First-principles data

## copper (Cu) [Fm$\bar{3}$m, No. 225], freestanding 0.72 nm thick membrane with (100) surface orientation, made, 4 atomic layers, with 7.8 O atoms/nm² adsorbed in an ordered layer on the top face, 300 K, current along [001]
PBEsol on rescaled r²SCAN geometries results
remark: not checked against measurements
ballistic conductance normalised to width: 6.73 G₀/nm
ballistic conductance per unit area: 0.732 ×10¹⁵ S/m²
ratio of ballistic conductance per cross-sectional area to that of the bulk: 0.654
conductivity relative to bulk at the same constant relaxation time: 0.546
fraction of the adsorbate-free film's ballistic conductance along the same lattice direction: 0.648

## α-cristobalite SiO$_{2}$(101) surface with a coverage of 4.9 Cl/nm², etch step (*O)3SiCl + HF(g) + NH3(g) → (*O)3SiF + HCl(g) + NH3(g) (HF replacing Cl, with NH3 as the proton's relay), 1.63 nm² cell
transition-state theory on HSE06-D3(BJ)//r²SCAN+rVV10 with a CCSD(T) cluster correction results
remark: r2SCAN+rVV10 missed its lab check on barriers; the products lie above the transition state
base-10 logarithm of the first-order rate constant in s⁻¹ for reaction of the adsorbed reactant at 25 °C: 4.3
base-10 logarithm of the first-order rate constant in s⁻¹ for reaction of the adsorbed reactant at 250 °C: 7.0
base-10 logarithm of the first-order rate constant in s⁻¹ for reaction of the adsorbed reactant at 600 °C: 8.4

## amorphous HfO$_{2}$ with 6.7 OH per 100 Å² of surface, tetrakis(dimethylamido)hafnium adsorbed on a full inhibitor layer of acetylacetone (enol) (bound by Hacac + OH* → C5H7O2* + H2O; 3.3 per nm²), less one molecule per cell,, 1.19 nm² cell, gas at 10 Pa
transition-state theory on HSE06-D3(BJ)//r²SCAN+rVV10 results
remark: not checked against measurements; one patch of a glass that a learned potential made; with estimated vibrations
base-10 logarithm of the equilibrium fractional coverage of the intact adsorbate at 250 °C, without reactions: -8.2

## SiBrCl$_{3}$* → SiCl$_{3}$* + Br* on the Si-terminated TaSi$_{2}$(10$\bar{1}$2) surface
RPBE//rev-vdW-DF2 results
remark: not checked against measurements
energy of reaction with all species adsorbed separately: -0.73 eV